PBEsol gives O at an interstitial site adjacent to a vacancy on the Al sublattice in Al5Mo (R-3c, #167) (Al vacancy at Wyckoff 18e) (remark: not checked against measurements) a formation energy relative to the most stable O site in the extreme Al-rich limit, where a native defect has zero formation energy of 0.84 eV, a formation energy relative to the most stable O site in the extreme Mo-rich limit, where a native defect has zero formation energy of 0.33 eV and a relative formation energy of O (most stable site = 0) at chemical potentials midway between the two limits of 0.59 eV.